DFT results

## beta-trisilicon tetranitride, neutral interstitial silicon, 28-atom host supercell, N-rich regime
PBE+D3(BJ) results
remark: doubtful: it includes the strain energy of another functional's geometry
formation enthalpy: 8.76 eV

## TaWSe4 [P-6m2], neutral Se vacancy (next to 3 Ta), 24-atom cell, from the pure elements
PBE+D3(BJ) results
formation enthalpy: 2.94 eV

## In$_{3}$Ga$_{2}$PAs$_{4}$ [Cm], neutral indium vacancy (next to 3 As and 1 P), 30-atom simulation cell, with respect to the elemental phases
MACE-MPA-0 (machine-learned potential) results
formation enthalpy: 2.29 eV

## TiC (titanium(IV) carbide) [P6$_{3}$/mmc], neutral titanium vacancy, 32-atom host supercell, C-rich regime
PBE results
remark: doubtful: it includes the strain energy of another functional's geometry
formation enthalpy: 7.01 eV

## TaWN$_{2}$ [P3m1], neutral nitrogen vacancy (next to 4 W), +0.8% biaxial (0001) strain, 32-atom supercell, elemental reference states
PET-MAD-S 1.6 (machine-learned potential) results
formation enthalpy: 1.23 eV

## HfSnS4 [P-3m1], neutral Hf vacancy, 24-atom cell, from the pure elements
MACE-MPA-0+D3(BJ) (machine-learned potential) results
formation enthalpy: 7.33 eV

## Si$_{6}$GeC$_{5}$ [P31m], neutral silicon on the carbon site (site 2 of 2), 36-atom simulation cell, with respect to the elemental phases
PBE results
formation enthalpy: 1.83 eV

## VSnTe$_{4}$ [P2/m], neutral carbon in an interstitial position, 24-atom simulation cell, with respect to the elemental phases
rVV10 results
formation enthalpy: 2.81 eV

## alpha-GeTe [R3m], neutral Te-on-Ge antisite, 32-atom cell, Ge-rich
PBEsol results
formation enthalpy: 1.15 eV

## α-tin(II) oxide [P4/nmm], neutral hydrogen in an interstitial position, 32-atom host supercell, Sn-rich regime
vdW-DF-C09 results
remark: doubtful: it includes the strain energy of another functional's geometry
formation enthalpy: 1.16 eV

## In3Ga2As5 [Cm], neutral In vacancy (site 2 of 3), 30-atom cell, from the pure elements
LDA results
remark: doubtful: it includes the strain energy of another functional's geometry
formation enthalpy: 3.19 eV

## Ga5AlN6 [P31m], neutral N vacancy (site 1 of 3), 36-atom cell, from the pure elements
PBE results
formation enthalpy: 4.02 eV